Simulation summary

Crystal, Space group, System, Theory, Remark, Surface formation energy [J m-2]
CoCuSi4, R-3m, "(11-20) surface, 3.8 Å film", DFT (PBE), doubtful: it includes the strain energy of another functional's geometry, 1.14
δ′-LiAl3, -, "(111)-oriented surface, 11.6 Å film", r2SCAN meta-GGA, -, 0.84
Al1 As1 Ga1 Sb1, R3m, "(11-20)-oriented surface, 8.4 Å film", DFT-LDA, -, 0.72
Li2 Mg1 Tl1, Fm-3m, "(110)-oriented surface, 9.4 Å film", PET-MAD-S 1.6 (machine-learned potential), -, 0.64
ordered AlP0.75As0.25, Cm, "(010)-oriented surface, 3.9 Å film", PET-MAD-S 1.6 (machine-learned potential), -, 0.76
TaNbW2O8, Cmm2, "(010) surface, 10.5 Å film", PET-OMAD-S (machine-learned potential), -, 1.62
magnesium germanium phosphide, Pna21, "(010)-oriented surface, 16.3 Å film", DFT (PBE), -, 0.59
Ga3 Zr1, I4/mmm, "(100)-oriented surface, 3.9 Å film", r2SCAN meta-GGA, doubtful: it includes the strain energy of another functional's geometry, 1.53
AuCuSnBi, P3m1, "(11-20) surface, 4.4 Å film", DFT (PBE), -, 0.46
ordered InP0.4Sb0.6, Imm2, "(100)-oriented surface, 6.6 Å film", PET-MAD-S 1.6 (machine-learned potential), -, 0.55
Al2 As2 Ga1 Sb1, P3m1, "(11-20)-oriented surface, 8.4 Å film", DFT (PBE), -, 0.53
NbRu2Al, P4/mmm, "(110) surface, 6.6 Å film", DFT (PBE), -, 2.28
As2 O6 Pb1, P-31m, "(11-20)-oriented surface, 5.0 Å film", SevenNet-l3i5 (machine-learned potential), -, 0.42
Ag2CuSn, P21/m, "(100) surface, 14.6 Å film", r2SCAN+SOC, doubtful: it includes the strain energy of another functional's geometry, 0.68
Pt3Al, I4/mcm, "(101) surface, 6.7 Å film", PET-MAD-S 1.6 (machine-learned potential), -, 1.75
MgZn3O4, P3m1, "(11-20) surface, 8.2 Å film", DFT (PBE), -, 0.99
Cd1 Pb1 S1 Se1, R3m, "(11-20)-oriented surface, 8.0 Å film", DFT (PBEsol), -, 0.26
epsilon-FeSi-type nickel monosilicide, -, "(001)-oriented surface, 8.9 Å film", DFT-LDA, doubtful: it includes the strain energy of another functional's geometry, 1.36
Al1 C2 Zr1, P4/mmm, "(110)-oriented surface, 9.1 Å film", MACE-MPA-0 (machine-learned potential), -, 1.24
alpha-PbO2-type germanium dioxide, -, "(100)-oriented surface, 4.4 Å film", PBE+D3, doubtful: it includes the strain energy of another functional's geometry, 1.44
Pt2Mo-type VNi2, Immm, "(110)-oriented surface, 4.1 Å film", PET-OMat-S (machine-learned potential), -, 2.26
Pb2SeTe, R-3m, "(11-20) surface, 4.4 Å film", PET-OMAD-S (machine-learned potential), -, 0.25
As1 Ga1 In1 P1, R3m, "(11-20)-oriented surface, 4.1 Å film", MACE-MPA-0 (machine-learned potential), -, 0.46
ordered In0.5Ga0.5P, R-3m, "(11-20)-oriented surface, 5.7 Å film", DFT-LDA, doubtful: it includes the strain energy of another functional's geometry, 0.95